* Zr2Rh2AsP [P-4m2]: HSE06 hybrid DFT (remark: doubtful: it includes the strain energy of another functional's geometry) mixing enthalpy with respect to F-43m ZrRhAs and F-43m ZrRhP 4.964 meV per atom